- Ag2 Ca1 (Imma), +3% biaxial strain parallel to (010), zero out-of-plane strain: r²SCAN density of states within about 0.2 eV of the Fermi energy 0.363 states/eV per atom, strain-induced change in total energy 18.10 meV per atom, half-trace of the in-plane stress tensor (compression negative) 3.844 GPa
- β-MoB2 (R-3m): r2SCAN-L density of states within about 0.2 eV of the Fermi energy 0.324 states/eV per atom
- Ni1 Te5 (Cmmm), at 1.5 GPa: r2SCAN-L density of states within about 0.2 eV of the Fermi energy 0.444 states/eV per atom
- MoAl4 (R-3m): AM05 density of states within about 0.2 eV of the Fermi energy 0.442 states/eV per atom
- PdAuNiSn2 (P3m1), -0.5% biaxial strain in the (10-10) plane: LDA (VWN) density of states within about 0.2 eV of the Fermi energy 0.420 states/eV per atom
- Au1 Hf1 Ir1 Sn1 (I-4m2), at the lattice parameters of HfIrRhSn: SCAN+rVV10 density of states within about 0.2 eV of the Fermi energy 0.306 states/eV per atom, ⟨vF⟩ 3.763 10⁵ m/s
- Au3 Hf1 (I4/mmm): r2SCAN+SOC density of states within about 0.2 eV of the Fermi energy 0.451 states/eV per atom, ⟨vF⟩ 6.315 10⁵ m/s
- orthorhombic B19 TiNi: HSE06 density of states within about 0.2 eV of the Fermi energy 0.420 states/eV per atom, ⟨vF⟩ 4.469 10⁵ m/s